Calculations on COF2 → FCO + F (gas phase) with CCSD(T)//ωB97X-D3(BJ) (remark: not checked against measurements) yield a bond dissociation energy at 0 K of 5.18 eV. With PBE0-D3(BJ)//ωB97X-D3(BJ), we obtain for the gas-phase dissociation MoCp(NH2)2 → Mo(NH2)2 + Cp (remark: not checked against measurements; a ground state's spin is unsure) a bond dissociation energy at 0 K of 3.33 eV. Calculations on the gas-phase dissociation Co(MeCp)(CO)2 → Co(CO)2 + MeCp with r²SCAN-D4//ωB97X-D3(BJ) (remark: not checked against measurements) yield a bond dissociation energy at 0 K of 3.75 eV. Calculations on the gas-phase dissociation AlBr3(OMe2) → AlBr2(OMe2) + Br with r²SCAN-D4//ωB97X-D3(BJ) (remark: not checked against measurements) yield a bond dissociation energy at 0 K of 4.46 eV. Calculations on VOBr → VO + Br (gas phase) with PBE0-D3(BJ)//ωB97X-D3(BJ) (remark: not checked against measurements) yield a bond dissociation energy at 0 K of 3.70 eV. With B2GP-PLYP-D3(BJ)//ωB97X-D3(BJ), we obtain for the gas-phase dissociation SnH → Sn + H (remark: not checked against measurements; an atom's spin-orbit lowering may be too small) a bond dissociation energy at 0 K of 2.45 eV. Calculations on AuF2 → AuF + F (gas phase) with r²SCAN-D4//ωB97X-D3(BJ) (remark: not checked against measurements; includes a large, rough spin-orbit shift) yield a bond dissociation energy at 0 K of 3.61 eV. With B2GP-PLYP-D3(BJ)//ωB97X-D3(BJ), we obtain for HfOBr → HfO + Br (gas phase) (remark: not checked against measurements) a bond dissociation energy at 0 K of 3.65 eV. Calculations on TaOF3 → TaOF2 + F (gas phase) with B2GP-PLYP-D3(BJ)//ωB97X-D3(BJ) (remark: not checked against measurements) yield a bond dissociation energy at 0 K of 6.54 eV. With PBE0-D3(BJ)//ωB97X-D3(BJ), we obtain for the gas-phase dissociation ZnCl2(NMe3) → ZnCl2 + NMe3 (remark: not checked against measurements) a bond dissociation energy at 0 K of 1.05 eV. With ωB97M-V//ωB97X-D3(BJ), we obtain for the gas-phase dissociation Y(tBu)Cl2 → YCl2 + tBu (remark: not checked against measurements) a bond dissociation energy at 0 K of 2.55 eV. Calculations on the gas-phase dissociation MePO3H2 → CH3P(O)OH + OH (parent molecule: methylphosphonic acid) with CCSD(T)//ωB97X-D3(BJ) (remark: not checked against measurements) yield a bond dissociation energy at 0 K of 5.15 eV.